DFT results

Within r2SCAN, BaSr2F6 [I4/mmm, tetragonal] is found to have an electric field gradient V_zz at Ba of -7.65 ×10²¹ V/m², a η of the EFG at Ba of 0.00, a magnitude of C_Q(Ba) of 43.6 MHz, a highest ν_NQR(Ba) of 21.8 MHz, an electric field gradient V_zz at Sr of 1.31 ×10²¹ V/m² and a η of the EFG at Sr of 0.00. Within r2SCAN, BaNiZr2N4 [Cmcm, orthorhombic] is found to have a magnetic moment per atom of 0.00 μB/atom. Within r2SCAN, MoRhPt4 [C2/m, monoclinic] is found to have an interband contribution to ε_2 at 0.5 eV of 160, an interband contribution to ε_2 at 0.75 eV of 87, an interband contribution to ε_2 at 1 eV of 68, an interband contribution to ε_2 at 1.25 eV of 63, an interband contribution to ε_2 at 1.5 eV of 59 and an interband contribution to ε_2 at 2 eV of 40. Within r2SCAN+U shifted to the HSE06 gap, MnV2TeO7 [P-1] is found to have a threshold energy for direct absorption of 1 per micrometer of 2.84 eV, a calculated onset–gap separation (E_onset − E_gap) of 0.04 eV, a threshold energy for direct absorption of 10 per micrometer of 3.47 eV, an absorption coefficient at 589 nm from direct transitions of 0.00 per μm and a limiting efficiency of a 0.5-micrometre-thick solar cell based on the direct absorption spectrum of 6.3 %. Mg4IrZn2 [R-3m, rhombohedral] was studied in r2SCAN, where its Ir 5d PDOS per atom integrated over occupied states equals 8.7, its barycentre of the filled part of the Ir 5d band referenced to the Fermi energy equals -2.49 eV, its Zn 3d PDOS per atom integrated over occupied states equals 10 and its barycentre of the filled part of the Zn 3d band referenced to the Fermi energy equals -7.69 eV. Within r2SCAN, LiTa2SbO8 [Cmmm] is found to have an electron effective mass m* of 0.95 m_0. VMoB3 [Cmcm] was studied in r2SCAN, where its PDOS(E_F) of vanadium 3d orbitals per eV per atom of V equals 0.72, its PDOS(E_F) of molybdenum 4d orbitals per eV per atom of Mo equals 0.68 and its PDOS(E_F) of boron 2p orbitals per eV per atom of B equals 0.083. Nb3V [Cmcm, orthorhombic] was studied in r2SCAN, where its magnetic moment per atom equals 0.00 μB/atom.